First-principles data

Cr$_4$B [Cmcm, no. 63]; r2SCAN meta-GGA; heat of formation: -0.01 eV per atom
YGa$_4$N$_5$ [R3m, no. 160]; r2SCAN meta-GGA; heat of formation: -0.76 eV per atom
MnV$_4$O$_5$ [R$\bar{3}$m, no. 166]; r2SCAN+U; heat of formation: -2.09 eV per atom
FeScGeSe5 [R3m]; r2SCAN+rVV10; heat of formation: -0.70 eV per atom
PtZrIrS5 [P2/m], no spin; r2SCAN+rVV10; heat of formation: -0.94 eV per atom
Mn3Ni2Si [Fd-3m]; r2SCAN meta-GGA; heat of formation: -0.41 eV per atom
RuN$_2$O$_7$ [P2/m, no. 10], non-spin-polarized; r2SCAN+rVV10; heat of formation: -0.30 eV per atom
Cu$_5$AlO$_4$ [P1, no. 1]; r2SCAN meta-GGA; heat of formation: -1.18 eV per atom